{"compound": "Fe2Co5Pt3", "space_group": "P3m1", "method": "SevenNet-0 (machine-learned potential)", "formation energy per atom [eV atom⁻¹]": 0.1}
{"compound": "MnPtNi2", "space_group": "P2/m", "method": "GGA-PBE", "formation energy per atom [eV atom⁻¹]": -0.1}